Calculated properties

DFT-PBEsol predicts that the band of the bend of OH bonded to two Hf (the higher in wavenumber of 2 such; one mode per cell) at the reacting site before the step O-HfCl3* + H2O → O-HfCl2(OH)* + HCl (earlier: HfCl4 binds at O-H and loses Cl as HCl) on HfO2(-111) (monoclinic, hydroxylated, terminal OH 2.3/nm², bridging OH 2.3/nm²) (in-plane cell area of 1.3 nm²) (remark: not checked against measurements; rough, from few k-points) has an IR band intensity per simulation cell (sum over both field directions parallel to the surface) of 230 km/mol.
RPBE//r2SCAN+rVV10 gives the etch step ClF3(g) → Cl (on 2 O) + 3 F (each on 1 Ti) (ClF3 breaking its Cl-F bond) on bare (001) face of tetragonal-phase SrTiO3, terminated by a TiO2 plane (surface area of 1.21 nm² per cell) (remark: not checked against measurements) a reactant adsorption energy before reaction (negative means binding) of -1.32 eV and a ΔE_rxn (separated reactants → product) of -4.04 eV.
DFT-r2SCAN predicts that In at the bcc Mo Σ3(110) twist grain boundary (0.84 nm² per solute atom) (remark: only its sign was checked against measurements) has a ΔW_sep per solute atom (Rice-Wang), as-cleaved solute site, negative for embrittlement of -2.05 eV and a change in ideal work of separation per area, solute remaining where cleavage leaves it of -0.39 J/m2.
ωB97M-V//r2SCAN+rVV10 predicts that MgCp2 adsorbed on amorphous SiO2 with 4.1 OH per nm² (coverage 0.69 per nm², intact) (remark: the same calculation in r2SCAN+rVV10 missed its lab check; partly dissociated, with a bond stretched by over 18%; one small patch, and a learned potential made the glass; the surface is metastable, as it has a lower form) has an E_slab+ads − E_slab − E_ads,free of -1.12 eV.
DFT-r2SCAN predicts that a Ga atom (bonded to 4 O; 3.40 Å from the defect) at interstitial H (charge -1; as a hydroxyl; nearest metals Zn at 2.4 Å, Zn at 2.4 Å, Zn at 2.7 Å, Zn at 2.9 Å and Ga at 3.3 Å) in amorphous Ga-Zn oxide (Ga:Zn = 1:2) (remark: such values missed their lab check; a learned potential made the glass; metals trap two of the electrons, and in HSE06 such forms are almost never as stable as charge +1; includes a lasting rearrangement of the glass) has a ⁷¹Ga quadrupolar coupling constant C_Q of -8.9 MHz and a ηQ of 0.88.
HSE06 on r2SCAN geometries gives an O atom (bonded to 4 Ga; 3.14 Å from the defect) at an O vacancy (charge 0; the missing O was bonded to 3 Ga; nearest metals Ga at 1.5 Å, Ga at 1.7 Å, Ga at 2.9 Å, Ga at 3.0 Å and Zn at 3.5 Å) in amorphous Ga-Zn oxide (Ga:Zn = 5:1) (remark: such values missed their lab check; a learned potential made the glass) a ¹⁷O quadrupole coupling C_Q (eQV_zz/h) of 2.44 MHz.
ωB97M-V/C-PCM//B3LYP-D4 with no outer waters and a literature proton hydration energy gives the aqueous equilibrium [Cr(C2H4NO2)(H2O)4]²⁺ ⇌ [Cr(C2H4NO2)(OH)(H2O)3]⁺ + H⁺ (ligand, in any protonation state: glycinate) (remark: the same calculation in ωB97M-V/SMD missed its lab check) a pK_a at 25 °C of -4.8.
DFT-r2SCAN predicts that an O atom (bonded to 3 Ga; 2.69 Å from the defect) at interstitial H (charge -1; as a hydroxyl; nearest metals Ga at 2.2 Å, Ga at 2.3 Å, Ga at 2.3 Å, Ga at 2.6 Å and Ga at 2.7 Å) in a-In-Ga-O (cation ratio In:Ga = 1:5) (remark: not checked against measurements; a learned potential made the glass; metals trap two of the electrons, and in HSE06 such forms are almost never as stable as charge +1; includes a lasting rearrangement of the glass; without the cell's charged background, about 0.2 eV higher per unit of positive charge; with the core hole its sign may differ) has an initial-state contribution to the O 1s binding energy shift from the average over O atoms in the defect-free film of -0.39 eV and an initial-state O 1s core-level shift (CLS) from the same atom's binding energy in the pristine structure of -0.18 eV.
a mean-field microkinetic model on rev-vdW-DF2 (worse than guessing on published processes) predicts that Ir growth on Ir(211) by thermal ALD with alternating Ir(CH2CHCHCH2)Cp and H2 pulses (doses: 10 Pa for 2 s then 100 Pa for 10 s, with 5 s purges) (remark: this model missed its lab check; every site acts as a step edge in the model; the precursor already loosens a ligand as it lands; the model has no sink for the precursor's carbon, so any that stays limits growth; the precursor may go on decomposing, so the real window may end far lower; the film may be impure; by-products leave only because the model's crowding weakens their binding; the window has gaps) has a lower bound of the atomic layer deposition temperature window, scanned over 50–400 °C of 175 °C.
PBEsol on HSE06 geometries predicts that nickel on the aluminum site in alpha-Al2O3 (R-3c) (charge -2, spin 1/2, about C1 symmetry, nucleus: Ni with 4 O at 1.97 to 2.24 Å, part of the defect and with the most spin) (remark: transition-metal guests' couplings missed their lab check; much of the isotropic part may be the PAW potential's error; the orbital term is left out, and may be large) has an isotropic ⁶¹Ni hyperfine interaction of 65.0 MHz.
optB86b-vdW gives the AbA AbA-stacked bilayer of MoSSe (S-Mo-Se from the bottom) over MoSSe (Se-Mo-S from the bottom) (biaxial strain of +2%, stacking sequence read from the bottom up, capital letters denote anions) (remark: not checked against measurements; sensitive to the choice of valence shells) a relative energy with respect to AbA BcB stacking of 81.58 meV per unit cell and an interlayer distance between facing atomic planes of 3.624 angstrom.
r2SCAN on HSE06 geometries gives manganese on the gallium site in β-Ga2O3 (C2/m) (charge -1, spin 5/2, on the Ga site with 6 O at a mean 2.00 Å, about Cs symmetry, nucleus: Ga with 6 O at 1.89 to 2.10 Å, 3.05 Å from the atom with the most spin, mean of 2 alike) a ⁶⁹Ga quadrupole coupling constant of -6.63 MHz and a Voronoi spin population of the atom of 0.003 electrons.
r2SCAN+rVV10 gives the etch step F2(g) → F (on the site's neighbour Si) + F (on the site's own Si), with the surface's Si-Si (the named bond) parted (the first reaction of F2 near the Si-Si back bond of (*GeH)(*Si)2SiH) on H-covered Si0.5Ge0.5(100) surface (2×1, 1 H on each dimer atom) (near the site: one Si that starts bonded to Si at 2.35, Si at 2.36, Si at 2.40 and Ge at 2.41 Å, 1.22 nm² cell) (remark: one random arrangement of the alloy) an outward dipole moment of the cell with the products adsorbed, relative to the unreacted surface of -0.17 e Å.
PBEsol on HSE06 geometries gives Cl on O's site next to N on O's site in monoclinic ZrO2 (P21/c) (charge -1, spin 1/2, on the O site with 4 Zr at a mean 2.21 Å and the O site with 3 Zr at a mean 2.09 Å, about C1 symmetry, nucleus: N with 4 Zr at 2.13 to 2.24 Å, part of the defect, 4.81 Å from the atom with the most spin) an a_iso(¹⁴N) of -0.09 MHz, an axial part b of the ¹⁴N hyperfine interaction (A∥ = a_iso + 2b) of -0.02 MHz, a ¹⁴N NQCC of -0.72 MHz and a Voronoi spin population of the atom of 0.000 electrons.
HISS gives the complex formed by an oxygen-site vacancy and scandium on the hafnium site in ZrHfO4 (Pc) (2Hf+1Zr-coordinated O site (mean 2.11 Å), net spin polarization 1 μB in the 0 charge state and 0 μB in the -1 charge state, -1 state taken in its metastable configuration) a mass-weighted structural difference ΔQ = (Σ mi ΔR_i²)^½ between charge states 0 and -1 of 2.39 amu^½ Å and a ΔR_max between charge states 0 and -1 of 0.13 angstrom.
DD-PBE0 on r2SCAN geometries predicts that Ga interstitial in a-La2Si2O7 (Fermi level in the centre of the gap) (remark: not checked against measurements; a learned potential made the glass) has a charge state with the lowest formation energy of 3 e.
r2SCAN-D4/SMD//B3LYP-D4 gives the aqueous cleavage of the Si-N bond of Si(NH2)3-NHSi(OH)3 (a cluster model of silicon nitride) by HF with H3O⁺ (3 further explicit waters, etchant at 1 mol/L, its parts already together, associative path) (remark: this method missed its lab check; in ωB97M-V/SMD it lies below a neighboring minimum, so is no barrier from that side) a Gibbs energy ΔG of the 2-fold H-transfer transition state TS4 referenced to the separate reactants at 25 °C of -115.8 kJ mol⁻¹ and a ΔG(TS6) vs. separated reactants, H transfer, T = 25 °C of -147.9 kJ mol⁻¹.
HSE06 ΔSCF predicts that a Si atom (bonded to 1 O at 1.62 Å and 3 Si at 2.31 to 2.32 Å; bonded to the added O; 8.7 Å into the Si from the other interface) at interstitial O (charge 0; 8.1 Å into the Si from the interface) in a stack of SiO2 on (001)-oriented Si with 1.5% compressive biaxial strain applied (remark: atoms' shifts narrowly missed their lab check; one small model of the interface; the frozen core made Si's shifts 12% too large in test molecules) has a Si 2p binding energy shift with respect to the same atom without the defect of 0.54 eV.
r2SCAN+rVV10 on rev-vdW-DF2 geometries gives an ordered monolayer of the alcohol C12H26O (R-OH → RO* + H*, R = dodecyl, H* on a surface anion) on bare rutile TiO2(110) (2.61 molecules/nm², 1 per cell) (remark: this kind of calculation missed its lab check; sensitive to the slab's thickness; such changes were mostly too negative) a work function shift relative to the uncoated surface, from the vacuum potential step in the absence of band bending of -1.28 eV.
PBEsol + non-self-consistent spin-orbit coupling on rescaled r2SCAN geometries gives a free-standing 0.98 nm diameter [001] nanowire of Ta2Si (I4/mcm) (24 atoms per repeat, as Ta16Si8, 300 K, current along the wire) (remark: not checked against measurements; partly reconstructed from the ideal cut; functionals differ widely on its moments; run without spin, though it may be magnetic) a ballistic conductance at -0.2 eV relative to the Fermi level of 2.64 G₀, a ballistic conductance at -0.1 eV relative to the Fermi level of 1.61 G₀, a ballistic conductance at +0.1 eV relative to the Fermi level of 2.17 G₀ and a ballistic conductance at +0.2 eV relative to the Fermi level of 1.99 G₀.
harmonic transition-state theory on r2SCAN+rVV10//rev-vdW-DF2 predicts that PtO(CH2CHCH2)* → Pt(CH2CHCH2)* + O* on Pt(111) (remark: the same calculation in rev-vdW-DF2 missed its lab check on barriers) has a base-10 logarithm of the forward reaction rate constant in s⁻¹ at 200 °C of 12.5, a base-10 logarithm of the forward reaction rate constant in s⁻¹ at 300 °C of 12.5, a base-10 logarithm of the forward reaction rate constant in s⁻¹ at 400 °C of 12.5 and a 300 °C reverse rate constant per site at unit coverages, log10(k/s⁻¹) of 7.5.
DFT-r2SCAN predicts that the hcp Ru symmetric tilt grain boundary with boundary plane (30-31) and tilt axis [1-210] (pulled along its normal at 0 K with the lateral lattice held, 60-site bicrystal 2.7 Å across at its narrowest with boundaries 12 Å apart) (remark: not checked against measurements; a lower structure of the boundary may exist; the cell's two boundaries interact) has a Δσ_ideal/σ_ideal,bulk with the bulk reference loaded the same way in its primitive cell of -38.0 %.
LAK ΔSCF on r2SCAN geometries gives a Ga atom (neighbours O at 1.81, 1.83, 1.85 and 1.87 Å; nearest metal Ga at 2.95 Å; 2.35 Å from the defect) at interstitial H (charge +1; as a hydroxyl; nearest metals Ga at 2.3 Å, Ga at 2.4 Å, Ga at 2.7 Å, Ga at 2.8 Å and In at 2.9 Å) in a-In-Ga-O (cation ratio In:Ga = 1:1) (remark: not checked against measurements; a learned potential made the glass; without the cell's charged background, about 0.2 eV higher per unit of positive charge) a Ga 2p core-level binding energy shift relative to the Ga average in the defect-free film of 0.71 eV.
r2SCAN+rVV10 predicts that the etch step (*Ge)GeH2F → *GeH + GeHF(g) (GeHF leaving) on Ge(111) with a monolayer of H (one on each outermost Ge atom) (simulation cell of 1.25 nm²) (remark: its k-points omit Γ, so the gap may be too wide) has a position of the slab's lowest empty electronic level after the step and loss of any gaseous product (vacuum level set to zero) of -3.20 eV.